DFT results

| compound | symmetry | case | theory | remark | result |
|---|---|---|---|---|---|
| PtPdAgIn | Pmmm | - | optB86b-vdW | doubtful | average band velocity magnitude at E<sub>F</sub> 5.738 10⁵ m/s |
| Hf3C2Sb | P63/mmc | +0.75% biaxial strain in the (0001) plane | DFT-r2SCAN | - | ε<sub>⊥</sub> (normal to the (0001) plane) -0.506 % |
| Ni<sub>6</sub>CoSi<sub>7</sub> | P4/mmm | - | DFT-HSE06 | - | formation enthalpy -0.28 eV/atom |
| Pb<sub>5</sub>SSe<sub>4</sub> | Immm | - | DFT-HSE06 | - | theoretical bandgap energy 0.79 eV |
| MgGa<sub>2</sub>O<sub>4</sub> | Pnma | [100], [010] shear strain component = +1.12% | DFT-r2SCAN | doubtful | direction-averaged hole mass m<sub>h</sub> (harmonic mean) 2.629 m_e |
| YAu<sub>2</sub>Al | Fm-3m | - | PET-OMAD-S (machine-learned potential) | - | average volume per atom 19.1 Å³/atom |
| CuMgAlSe<sub>3</sub> | Cm | - | DFT-PBEsol | - | theoretical minimum direct energy gap 0.715 eV |
| Hf<sub>4</sub>TiTa | Amm2 | - | DFT-r2SCAN | - | N(E) within ~0.2 eV of E<sub>F</sub> 1.580 states/eV per atom |
| Ba<sub>2</sub>SbBr | R-3m | - | rSCAN | - | conduction-band effective mass 0.42 m_e |
| Hf<sub>5</sub>ZrSe<sub>3</sub> | R3 | using the Hf<sub>5</sub>ZrS<sub>3</sub> cell parameters | DFT-PBEsol | - | stiffness matrix element C33 272.0 GPa; stiffness matrix element C44 122.3 GPa; ν (Hill average) 0.363; polycrystalline longitudinal sound velocity 4.489 km/s; polycrystalline shear wave velocity 2.082 km/s; Debye temperature from elastic wave velocities 261.9 K |
| RbMg<sub>4</sub>Sb<sub>3</sub> | P4/mmm | - | DFT (LDA) | - | theoretical minimum direct energy gap 0.794 eV |
| Sn<sub>2</sub>SSe | Pmc2<sub>1</sub> | - | rev-vdW-DF2 | - | average volume per atom 26.0 Å³/atom |
| CrMo2Mn6Si3 | C2/m | - | DFT-PBEsol | - | softest optical mode frequency at q = 0 (negative if unstable) 126.8 cm^-1 |
| SrPd<sub>3</sub>B | Imma | - | DFT-HSE06 | - | average volume per atom 18.3 Å³/atom |
| Ga2TeSe | P3m1 | - | rev-vdW-DF2 | doubtful: the gap is so narrow that the bands may be inverted | conduction-band effective mass 0.06 m_e |
| GdScGa | I4/mmm | using the GdScSi cell parameters | DFT-PBEsol | - | mean nearest-neighbour distance 2.914 Å; average distance from the Ga site to its 9 nearest neighbors 2.962 Å |
| Bi<sub>2</sub>Sb<sub>2</sub>STe<sub>5</sub> | R3m | +2% strain applied along the [11-20] axis | DFT (LDA) | - | direction-averaged hole mass m<sub>h</sub> (harmonic mean) 0.210 m_e |
| Mg<sub>2</sub>Sc<sub>2</sub>O<sub>5</sub> | P6<sub>3</sub>/mmc | - | DFT-PBEsol | without LO-TO splitting | highest optical phonon frequency at Γ 688 cm^-1 |
| PbBi2O4 | C2/m | - | PBEsol+D3(BJ) | doubtful | conduction-band effective mass 0.58 m_e |
| C<sub>2</sub>H<sub>6</sub>Zn | P2<sub>1</sub>/c | P = 6 GPa | rVV10 | - | softest optical mode frequency at q = 0 (negative if unstable) 78.21 cm^-1 |
| HfZrSe2Te2 | P-3m1 | - | HSE06+D3(BJ) | - | N(E) within ~0.2 eV of E<sub>F</sub> 0.175 states/eV per atom |
| P<sub>2</sub>AsSe<sub>2</sub> | C2/m | - | r2SCAN+D3(BJ) | doubtful: the gap is so narrow that the bands may be crossed or inverted | theoretical bandgap energy 0.14 eV |
| Ir<sub>2</sub>NiCuAl<sub>4</sub> | Amm2 | - | DFT-r2SCAN | - | formation enthalpy -0.75 eV/atom |
| MgPt<sub>2</sub> | Fd-3m | using the MgNi<sub>2</sub> cell parameters | DFT-PBEsol | - | N(E) within ~0.2 eV of E<sub>F</sub> 0.591 states/eV per atom |
| Pb<sub>3</sub>HgSTe<sub>3</sub> | R3m | - | MACE-MPA-0 (machine-learned potential) | without LO-TO splitting | highest optical phonon frequency at Γ 194 cm^-1 |
| Nb<sub>2</sub>FeIr | P4/mmm | - | MACE-MPA-0 (machine-learned potential) | - | Voigt–Reuss–Hill shear modulus 32.72 GPa; Young's modulus (Voigt–Reuss–Hill average) 92.44 GPa; stiffness matrix element C11 217.7 GPa; stiffness matrix element C12 151.4 GPa; stiffness matrix element C13 161.7 GPa; stiffness matrix element C33 199.6 GPa |
| TiFe<sub>6</sub>Ge<sub>6</sub> | Immm | - | MACE-MPA-0 (machine-learned potential) | without LO-TO splitting | highest optical phonon frequency at Γ 335 cm^-1 |
| stannite-type Cu<sub>2</sub>ZnSiTe<sub>4</sub> | - | ε<sub>biax</sub> = +2.4% in the (001) plane | SevenNet-l3i5 (machine-learned potential) | - | energy difference ΔE with respect to the unstrained lattice 5.403 meV atom⁻¹; ⟨σ<sub>∥</sub>⟩ (tension positive) 1.296 GPa |
| Cs<sub>2</sub>CdPbO<sub>4</sub> | P1 | - | DFT-PBEsol | - | formation enthalpy -1.15 eV/atom |
| RuGaH6 | R-3 | - | DFT-PBEsol | without LO-TO splitting | highest optical phonon frequency at Γ 1830 cm^-1 |
| ZrGe<sub>4</sub>SiN<sub>8</sub> | I-4 | - | DFT-HSE06 | - | theoretical bandgap energy 3.27 eV |
| ScCrO4 | I41/amd | started as Fddd | MS-B86bl | doubtful: it includes the strain energy of another functional's geometry | formation enthalpy -2.35 eV/atom |